Compound; Symmetry; Case; Method; Remark; Result
bare rutile SnO2(110); -; ordered monolayer of the alcohol C4H10O (R-OH → RO* + H*, R = butyl, H* on a surface anion), 2.33 molecules per nm², 1 per cell; rev-vdW-DF2; sensitive to the slab's thickness; "number of gauche bonds in the tails 0 per cell; mean number of bonds to the surface 1 per molecule; bond length from the molecule's O to the surface's Sn 2.04 Å"
bare Si(100) p(2×2) surface with tilted dimers; -; O atom (bonded to H and C) of intact adsorbed phenol, surface concentration Γ = 0.85 nm⁻²; r²SCAN ΔSCF on r²SCAN+rVV10 geometries; not checked against measurements; "core-level O 1s binding-energy shift (relative to O bonded to H and C in gaseous phenol) -0.98 eV; initial-state part of the O 1s shift (relative to O bonded to H and C in gaseous phenol) 0.93 eV; final-state (screening) part of the O 1s shift (relative to O bonded to H and C in gaseous phenol) -1.91 eV"
reaction NH3* + Br* → NH2* + HBr* on the W(110) surface; -; -; harmonic transition-state theory on optB88-vdW//rev-vdW-DF2; "the same calculation in rev-vdW-DF2 missed its lab check on barriers; a lower path, on which other bonds change too, may exist"; "log10 of the forward rate constant in s⁻¹ (200 °C, per site at unit coverages) -5.7; log10 of the forward rate constant in s⁻¹ (300 °C, per site at unit coverages) -2.6; log10 of the forward rate constant in s⁻¹ (400 °C, per site at unit coverages) -0.4; log10 of the backward rate constant in s⁻¹ (300 °C, per site at unit coverages) 10.2"
dissociation of adsorbed SiH2Cl to adsorbed SiHCl and H on Sc/Si-terminated ScSi(010) (unit cell with c < a < b); -; -; harmonic transition-state theory on optB88-vdW//rev-vdW-DF2; "the same calculation in rev-vdW-DF2 missed its lab check on barriers; the barrier may be far too high, as the top wasn't joined to the reactant; no saddle, as the path falls straight to the products"; "log10 of the forward rate constant in s⁻¹ (200 °C) 7.2; log10 of the forward rate constant in s⁻¹ (300 °C) 8.1; log10 of the forward rate constant in s⁻¹ (400 °C) 8.7"
pristine (0001) facet of h-La2O3; -; ligand transfer O* + SOCl2 → O-SOCl* + Cl*, which hands Cl to a top La atom (originally bonded to 6 O), 1.20 nm² supercell; rev-vdW-DF2//r²SCAN+rVV10; not checked against measurements; "adsorption energy before reaction (negative if bound) -0.80 eV; reaction energy (from the separated reactants to the product) -2.02 eV"
h-BN; P63/mmc; Mg on B's site, net spin 2 μB at charge +1 and 1 μB at charge 0; r2SCAN meta-GGA; "it has rearranged away from the named sites; such values missed their lab check"; "relaxation energy (charge +1, from the geometry of charge 0) 0.52 eV; Huang Rhys factor (charge +1, from the geometry of charge 0) 14; effective phonon energy (charge +1, along the +1/0 configuration coordinate) 31 meV; relaxation energy (charge 0, from the geometry of charge +1) 0.48 eV; Huang Rhys factor (charge 0, from the geometry of charge +1) 12; effective phonon energy (charge 0, along the +1/0 configuration coordinate) 30 meV"
WF6 adsorbed on AlN(10-10) with one NH2 on each top Al and one H on each top N; -; molecularly adsorbed at 1.08 per nm²; rev-vdW-DF2//r²SCAN+rVV10; "not checked against measurements; at best metastable, as a reacted form is lower in r2SCAN+rVV10; a bond of the surface opens"; adsorption energy (negative if bound) -1.02 eV
CH3CH2OH* → CH3CHOH* + H* on Ir(111) precovered with 1.9 hfac nm⁻²; -; 1.61 nm² cell, hfac: hexafluoroacetylacetonate; harmonic transition-state theory on RPBE//rev-vdW-DF2; "the barrier may be too high, as the path starts above the reactants' lowest state; the reactant is unbound in this method, so this means little"; "log10 of the forward rate constant in s⁻¹ (200 °C) 6.6; log10 of the forward rate constant in s⁻¹ (300 °C) 7.8; log10 of the forward rate constant in s⁻¹ (400 °C) 8.6"
reaction Rh(EtCp)(chd)* → Rh(cyclo[CH2CHCHCHCHCH])(EtCp)* + H* on Rh(111) precovered with 10.2 H per nm²; -; 1.57 nm² cell, chd: 1,3-cyclohexadiene; RPBE//rev-vdW-DF2; the reactant is unbound in this method, so this means little; activation barrier from the adsorbed reactant 0.87 eV
single Al adatom on clean TiC(100); -; unreacted with the surface; GGA-PBEsol; the same calculation in r2SCAN+rVV10 missed its lab check; binding energy against the free atom (positive if bound) 2.91 eV
monoclinic HfO2; P21/c; N interstitial defect neighboring a Nb-on-Hf substitution, charge 0, on the O site with 3 Hf at 2.04 to 2.14 Å, atom: N with 1 O at 1.47 Å, 1 Nb at 2.02 Å and 2 Hf at 2.17 to 2.24 Å, part of the defect; r2SCAN meta-GGA; -; Bader charge of N (ground state) -0.84 e
N at the coincidence-site interface joining Rh(111) to TiN(001); -; area per solute 1.00 nm², supercell with 16:11 surface cells, rotation angle 4.3°, in-plane strains in TiN of 2.4% and -0.8%; RPBE; "not checked against measurements; an idealized interface, with no sites tried inside the TiN"; segregation energy from an interstitial site in bulk Rh (negative if bound) (most stable site) -1.15 eV
In-Ga-Zn oxide (amorphous, 3:2:1 metal atomic ratio); -; O atom (bonded to 2 In and 2 Ga at 1.94 to 2.29 Å), non-defective cell, melt-quench realization 5; r²SCAN with semicore states; "such values missed their lab check; a learned potential made the glass"; quadrupole coupling C_Q of ¹⁷O -2.23 MHz
β-Si3N4(0001) terminated with 6.0 NH2 and 6.0 NH groups per nm²; -; "reaction N-SiH2(SiH3)* + NH3 → N-SiH2(NH2)* + SiH4 (co-reactant's ligand exchange; following N-H* + Si3H8 → N-SiH2(SiH3)* + SiH4; the grafted Si is bonded to one NH of the surface), cell area 1.50 nm²"; transition-state theory on HSE06-D3(BJ)//r²SCAN+rVV10; r2SCAN+rVV10 missed its lab check on barriers; "log10 of the rate constant of crossing the barrier in s⁻¹ (from the adsorbed state, 300 °C) 1.8; log10 of the rate constant of crossing the barrier in s⁻¹ (from the adsorbed state, 400 °C) 3.2"
cubic zinc-blende Al0.67Sc0.33N with 4.17% of the cations substituted by Mg and 4.17% by Ti; -; zero external stress, random alloy modelled by one Al28Sc16Ti2Mg2N48 SQS; HSE06 on r²SCAN+rVV10 geometries; not checked against measurements; energy relative to the wurtzite phase 118.0 meV per formula unit
an adatom of Si on free-standing monolayer 1T-HfS2; -; -; r²SCAN+rVV10; such values missed their lab check; "transition level above valence band (+2/+1) 0.98 eV; transition level below conduction band (+2/+1) 0.64 eV; transition level relative to the vacuum level (+2/+1) -5.72 eV; transition level above valence band (+1/0) 1.34 eV; transition level below conduction band (+1/0) 0.29 eV; transition level relative to the vacuum level (+1/0) -5.37 eV"